Computed values

Within r2SCAN+rVV10, the reaction S-S + HBr → S-Br + H-S of one molecule with one S-S bond in vitreous GeS2 (at one 2.06 Å bond picked as typical, with the attacked S bonded to 2 S, and the leaving S to 1 S and 1 Ge at an angle of 96° to the bond, with the molecule beside it, before it reacts) (remark: a learned potential made the glass) is found to have a S···S separation between the attacked centre and the departing atom of 2.07 Å, a S–Br_mol distance at the attacked S of 3.58 Å, a distance between the Br of the molecule and the transferred H of 1.44 Å and a distance between the leaving S and the transferred H of 2.53 Å.